alpha-Al2O3 (R-3c), vacancy–La complex (Va(O)–La(Al)), charge +1, spin 1/2, about C1 symmetry, nucleus: O with 4 Al at 1.85 to 1.98 Å, 1.95 Å from the atom with the most spin; DD-PBE0 on HSE06 geometries; isotropic ¹⁷O hyperfine coupling a: -52.8 MHz; axial ¹⁷O hyperfine coupling b (A∥ = a + 2b): -7.46 MHz; quadrupole coupling eQVzz/h of ¹⁷O: 2.61 MHz; net spin on the atom (in its Voronoi cell): 0.052 electrons
HfO2 (Pca21), Sc dopant on a Hf site (Sc(Hf)), charge +1, spin 1, about C1 symmetry, nucleus: O with 3 Hf at 2.03 to 2.23 Å, 2.57 Å from the atom with the most spin; hybrid DFT (HSE06) (remark: a lower, rearranged state exists; the electron may be partly the host's own); isotropic ¹⁷O hyperfine coupling a: -7.29 MHz; axial ¹⁷O hyperfine coupling b (A∥ = a + 2b): -7.96 MHz; quadrupole coupling eQVzz/h of ¹⁷O: 2.17 MHz; field-gradient asymmetry η: 0.76; net spin on the atom (in its Voronoi cell): 0.091 electrons; net s spin on the atom (in its PAW sphere): 0.003 electrons